First-principles data

r2SCAN on HSE06 geometries predicts that a substitutional Sr impurity at the Hf site paired with an O monovacancy (Sr$_\text{Hf}$–V$_\text{O}$) in monoclinic hafnia (P2$_1$/c) (charge +1, spin 1/2, on the O site with 3 Hf at a mean 2.08 Å, about C1 symmetry, nucleus: Hf with 7 O at 2.06 to 2.24 Å, 3.54 Å from the atom with the most spin) (remark: this charge is never the stable one; the isotropic part lacks core polarization) has an isotropic ¹⁷⁷Hf hyperfine coupling a of -7.49 MHz and an axial ¹⁷⁷Hf hyperfine coupling b (A∥ = a + 2b) of -0.19 MHz.